Calculated properties

[r2SCAN] Li3Zn (#225): electrons' mean free path at 300 K = 4.828 nm
[PBEsol] La2NiSi3 (#25): electrons' mean free path at 300 K = 6.186 nm
[r2SCAN] ZrIn6 (#225): electrons' mean free path at 300 K = 3.757 nm
[r2SCAN] SrAuSn (P63/mmc), on the lattice of BaAuSn: electrons' mean free path at 300 K = 1.888 nm
[r2SCAN] Mo2WAl (Fm-3m): electrons' mean free path at 300 K = 4.396 nm
[PBEsol] MgTi2Zn (#99) (remark: doubtful): electrons' mean free path at 300 K = 1.756 nm
[r2SCAN] ZrAuZn2 (#225): electrons' mean free path at 300 K = 3.228 nm
[r2SCAN] MgNi2Al (#225): electrons' mean free path at 300 K = 19.91 nm
[r2SCAN] HfCu2In (Fm-3m): electrons' mean free path at 300 K = 9.961 nm
[r2SCAN] B2 YAg: electrons' mean free path at 300 K = 7.429 nm
[r2SCAN] MgYAuCu (F-43m): electrons' mean free path at 300 K = 4.186 nm
[r2SCAN] YAuAgMg (#216): electrons' mean free path at 300 K = 5.164 nm